First-principles data

When rhombohedral Sb (R-3m, No. 166) (+2% (0001) biaxial strain, out-of-plane dimension fixed) is calculated with DFT-r2SCAN, the direction-averaged Drude plasma frequency is 2.411 eV, the free-carrier plasma energy in the ab plane is 2.749 eV, the c-axis Drude plasma frequency is 1.522 eV, the product of resistivity and electron mean free path, averaged over directions is 85.50 10⁻¹⁶ Ω m², the resistivity–mean free path product in the basal plane is 67.40 10⁻¹⁶ Ω m² and the ρλ along the c-axis is 184.7 10⁻¹⁶ Ω m².
We ran DFT-PBE on B2 PdCu (Pm-3m, No. 221) and found that its direction-averaged Drude plasma frequency is 5.701 eV, its product of resistivity and electron mean free path, averaged over directions is 9.674 10⁻¹⁶ Ω m² and its νH is 0.365.